Simulation summary

formula  case  theory  remark  result
unfunctionalized MgO(100)  ordered monolayer of the carboxylic acid C7H6O2 (R-COOH → RCOO* + H*, R = phenyl, H* on a surface anion)  rev-vdW-DF2  not checked against measurements; a small difference, which magnifies errors  energy change per molecule added on taking the packing density from 3.25 to 3.79 per nm² (negative if energy is released) -2.4 eV; energy change per molecule added on taking the packing density from 3.79 to 4.55 per nm² (negative if energy is released) -1.4 eV
bare Ir(111) surface  ordered monolayer of the phosphonic acid C11H26NO3P (R-PO(OH)2 → RPO3H* + ½ H2, R = 11-aminoundecyl)  optB88-vdW on rev-vdW-DF2 geometries  not checked against measurements; a thicker slab probably binds a little more strongly; a small difference, which magnifies errors  energy change per molecule added on taking the packing density from 3.93 to 4.49 per nm² (negative if energy is released) -2.6 eV; energy change per molecule added on taking the packing density from 4.49 to 5.24 per nm² (negative if energy is released) -1.8 eV
bare rutile TiO2(110)  ordered monolayer of the sulfonic acid C18H38O3S (R-SO3H → RSO3* + H*, R = octadecyl, H* on a surface anion)  BEEF-vdW on rev-vdW-DF2 geometries  not checked against measurements; sensitive to the slab's thickness; a small difference, which magnifies errors  energy change per molecule added on taking the packing density from 2.61 to 3.49 per nm² (negative if energy is released) -2.1 eV
unfunctionalized RuO₂(110)  ordered monolayer of the sulfonic acid C8H18O3S (R-SO3H → RSO3* + H*, R = octyl, H* on a surface anion)  BEEF-vdW on rev-vdW-DF2 geometries  not checked against measurements; r2SCAN+rVV10's magnetism here may be an artefact; a small difference, which magnifies errors; at one density or more, without spin, though the layer may be magnetic  energy change per molecule added on taking the packing density from 2.55 to 3.40 per nm² (negative if energy is released) -1.0 eV
bare Au(111)  ordered monolayer of the sulfonic acid C6H6O3S (R-SO3H → RSO3* + ½ H2, R = phenyl)  optB88-vdW on rev-vdW-DF2 geometries  not checked against measurements; without the herringbone reconstruction; a small difference, which magnifies errors  energy change per molecule added on taking the packing density from 3.43 to 3.92 per nm² (negative if energy is released) -1.5 eV; energy change per molecule added on taking the packing density from 3.92 to 4.58 per nm² (negative if energy is released) -1.6 eV
unfunctionalized NiAl(110)  ordered monolayer of the carboxylic acid C12H24O2 (R-COOH → RCOO* + ½ H2, R = undecyl)  BEEF-vdW on rev-vdW-DF2 geometries  not checked against measurements; a small difference, which magnifies errors  energy change per molecule added on taking the packing density from 3.46 to 4.33 per nm² (negative if energy is released) -2.5 eV
bare Ag(111) surface  ordered monolayer of the amine C8H19N (R-NH2 → RNH2*, R = octyl)  optB88-vdW on rev-vdW-DF2 geometries  not checked against measurements; a small difference, which magnifies errors; at one density or more, not every molecule is bonded to the surface  energy change per molecule added on taking the packing density from 3.97 to 4.63 per nm² (negative if energy is released) -1.3 eV; energy change per molecule added on taking the packing density from 4.63 to 5.56 per nm² (negative if energy is released) -2.1 eV
bare CoSi2(111), ending in a Si-Co-Si trilayer  ordered monolayer of the amine C12H27N (R-NH2 → RNH2*, R = dodecyl)  BEEF-vdW on rev-vdW-DF2 geometries  not checked against measurements; a small difference, which magnifies errors; at one density or more, not every molecule is bonded to the surface  energy change per molecule added on taking the packing density from 3.28 to 4.10 per nm² (negative if energy is released) -1.6 eV; energy change per molecule added on taking the packing density from 4.10 to 5.47 per nm² (negative if energy is released) 4.2 eV
bare tetragonal SrTiO3(001), SrO-ended  ordered monolayer of the amine C4H11N (R-NH2 → RNH2*, R = butyl)  optB88-vdW on rev-vdW-DF2 geometries  not checked against measurements; a small difference, which magnifies errors  energy change per molecule added on taking the packing density from 3.30 to 4.95 per nm² (negative if energy is released) -1.1 eV
bare Ni(111) surface  ordered monolayer of C6H6O (R-OH → RO* + ½ H2, R = phenyl)  rev-vdW-DF2  not checked against measurements; a small difference, which magnifies errors; at one density or more, a ring has leant over, and binds through its carbons  energy change per molecule added on taking the packing density from 3.21 to 3.85 per nm² (negative if energy is released) -3.0 eV; energy change per molecule added on taking the packing density from 3.85 to 4.81 per nm² (negative if energy is released) 0.7 eV
bare Ta(110) surface  ordered monolayer of the alcohol C12H26O (R-OH → RO* + ½ H2, R = dodecyl)  optB88-vdW on rev-vdW-DF2 geometries  not checked against measurements; a small difference, which magnifies errors  energy change per molecule added on taking the packing density from 3.72 to 4.35 per nm² (negative if energy is released) -3.3 eV; energy change per molecule added on taking the packing density from 4.35 to 5.21 per nm² (negative if energy is released) -3.1 eV
bare wurtzite ZnO(101̄0)  ordered monolayer of the phosphonic acid C12H27O3P (R-PO(OH)2 → RPO3H* + H*, R = dodecyl, H* on a surface anion)  optB88-vdW on rev-vdW-DF2 geometries  not checked against measurements; a small difference, which magnifies errors  energy change per molecule added on taking the packing density from 2.39 to 2.98 per nm² (negative if energy is released) -4.5 eV
bare Rh(111) surface  ordered monolayer of the phosphonic acid C11H23O3P (R-PO(OH)2 → RPO3H* + ½ H2, R = undec-10-enyl)  r²SCAN+rVV10 on rev-vdW-DF2 geometries  not checked against measurements; a small difference, which magnifies errors  energy change per molecule added on taking the packing density from 3.22 to 4.02 per nm² (negative if energy is released) -3.0 eV; energy change per molecule added on taking the packing density from 4.02 to 4.60 per nm² (negative if energy is released) -1.9 eV
bare Co(0001) surface  ordered monolayer of the thiol C12H10S (R-SH → RS* + ½ H2, R = biphenyl-4-yl)  BEEF-vdW on rev-vdW-DF2 geometries  not checked against measurements; a small difference, which magnifies errors  energy change per molecule added on taking the packing density from 3.17 to 3.81 per nm² (negative if energy is released) -2.0 eV; energy change per molecule added on taking the packing density from 3.81 to 4.76 per nm² (negative if energy is released) -1.3 eV
Si(111), with one OH on each top Si atom  ordered monolayer of the silanetriol C4H12O3Si (O-H* + R-Si(OH)3 → O-Si(OH)2R* + H2O, R = butyl)  r²SCAN+rVV10 on rev-vdW-DF2 geometries  not checked against measurements; the silanes aren't cross-linked; a small difference, which magnifies errors  energy change per molecule added on taking the packing density from 3.13 to 3.91 per nm² (negative if energy is released) -1.0 eV
bare Al(111) surface  ordered monolayer of the sulfonic acid C6H6O3S (R-SO3H → RSO3* + ½ H2, R = phenyl)  rev-vdW-DF2  not checked against measurements; a thicker slab binds a little more weakly; a small difference, which magnifies errors  energy change per molecule added on taking the packing density from 3.63 to 4.15 per nm² (negative if energy is released) -2.3 eV; energy change per molecule added on taking the packing density from 4.15 to 4.84 per nm² (negative if energy is released) -2.2 eV